According to optPBE-vdW, the (0 1 0) HgCd₅O₆ surface (space group C2/m) (d_slab = 15.0 Å) has a computed energy band gap of 0.00 eV.

According to r2SCAN+D3(BJ)-ATM, LaPdGe2Si (space group I4mm) has a computed energy band gap of 0.00 eV.